First-principles data

[r²SCAN] GaNb4C3 (space group P63/mmc) (remark: metallic, and in good metals electrons carry most of the heat): electronic thermal conductivity by Wiedemann Franz at 300 K = 21 W/(m K), bulk over shear modulus = 1.54, longitudinal sound speed = 7.49 km/s, transverse sound speed = 4.42 km/s, mean sound speed = 4.89 km/s, Debye temperature = 622 K, minimum lattice thermal conductivity = 1.7 W/(m K)
[r²SCAN] Au6Ca2Ge3 (space group P-62m) (remark: metallic, and in good metals electrons carry most of the heat): electronic thermal conductivity by Wiedemann Franz at 300 K (PBEsol + spin-orbit coupling) = 13 W/(m K), bulk over shear modulus = 4.70, longitudinal sound speed = 3.12 km/s, transverse sound speed = 1.27 km/s, mean sound speed = 1.44 km/s, Debye temperature = 156 K, minimum lattice thermal conductivity = 0.42 W/(m K)
[r²SCAN] PtNi3 (space group I4/mmm) (remark: metallic, and in good metals electrons carry most of the heat): electronic thermal conductivity by Wiedemann Franz at 300 K (PBEsol) = 200 W/(m K), bulk over shear modulus = 2.41, longitudinal sound speed = 5.17 km/s, transverse sound speed = 2.67 km/s, mean sound speed = 2.99 km/s, Debye temperature = 391 K, minimum lattice thermal conductivity = 1.1 W/(m K)
[r²SCAN] Pt6MoMg (space group P4/mmm) (remark: metallic, and in good metals electrons carry most of the heat): electronic thermal conductivity by Wiedemann Franz at 300 K = 24 W/(m K), bulk over shear modulus = 2.32, longitudinal sound speed = 4.62 km/s, transverse sound speed = 2.42 km/s, mean sound speed = 2.70 km/s, Debye temperature = 325 K, minimum lattice thermal conductivity = 0.86 W/(m K)
[r²SCAN] ZnNi4Sc (space group F-43m) (remark: metallic, and in good metals electrons carry most of the heat): electronic thermal conductivity by Wiedemann Franz at 300 K = 51 W/(m K), bulk over shear modulus = 2.23, longitudinal sound speed = 5.92 km/s, transverse sound speed = 3.14 km/s, mean sound speed = 3.50 km/s, Debye temperature = 450 K, minimum lattice thermal conductivity = 1.3 W/(m K)
[r²SCAN] AgRhTi4 (space group P4/mmm) (remark: metallic, and in good metals electrons carry most of the heat): electronic thermal conductivity by Wiedemann Franz at 300 K = 30 W/(m K), bulk over shear modulus = 2.16, longitudinal sound speed = 5.78 km/s, transverse sound speed = 3.10 km/s, mean sound speed = 3.46 km/s, Debye temperature = 407 K, minimum lattice thermal conductivity = 1.0 W/(m K)
[r²SCAN] Ag2PdCa3 (space group P4/mmm) (remark: metallic, and in good metals electrons carry most of the heat): electronic thermal conductivity by Wiedemann Franz at 300 K = 59 W/(m K), bulk over shear modulus = 2.17, longitudinal sound speed = 3.80 km/s, transverse sound speed = 2.03 km/s, mean sound speed = 2.27 km/s, Debye temperature = 235 K, minimum lattice thermal conductivity = 0.53 W/(m K)
[r²SCAN] Hg3Y (space group P63/mmc) (remark: metallic, and in good metals electrons carry most of the heat): electronic thermal conductivity by Wiedemann Franz at 300 K = 27 W/(m K), bulk over shear modulus = 4.78, longitudinal sound speed = 2.70 km/s, transverse sound speed = 1.09 km/s, mean sound speed = 1.24 km/s, Debye temperature = 129 K, minimum lattice thermal conductivity = 0.33 W/(m K)